Calculated properties

bare bixbyite Y2O3(111), ligand transfer O* + Hacac → O-H* + acac*, which hands acac to a top Y atom (originally bonded to 5 O), 1.94 nm² cell; r2SCAN+rVV10; O-Y separation at the saddle point (bond formed in the reaction) 2.61 Å; H-O separation at the saddle point (bond formed in the reaction) 1.68 Å; H-O separation at the saddle point (bond broken in the reaction) 1.04 Å; lower limit of the imaginary vibrational frequency at the transition state 245 cm⁻¹
YF₃(010), ligand transfer F* + Hacac → acac* + HF, which hands acac to a top Y atom (originally bonded to 8 F), cell area 1.66 nm²; r2SCAN+rVV10; O-Y separation at the saddle point (bond formed in the reaction) 2.41 Å; H-F separation at the saddle point (bond formed in the reaction) 1.33 Å; H-O separation at the saddle point (bond broken in the reaction) 1.06 Å; F–Y distance at the saddle point, shorter of two bonds broken by the reaction 2.73 Å; F-Y distance at the transition state, a bond that the reaction breaks, longer of two 3.25 Å; lower limit of the imaginary vibrational frequency at the transition state 51 cm⁻¹